## α-cristobalite SiO2(101) with a single-silanol density of 4.9 nm⁻², band of the antisymmetric C-H stretch of CH3 bonded to Si (6 modes per cell) at the reacting site before the step O-SiMe3* + AlMe3 → O-AlMe2* + SiMe4 (earlier: SiMe3(NMe2) binds at O-H and loses NMe2 as HNMe2), A_cell = 1.6 nm²
rev-vdW-DF2 results
remark: such values missed their lab check in r2SCAN+rVV10
harmonic wavenumber (intensity-weighted mean): 3010 cm-1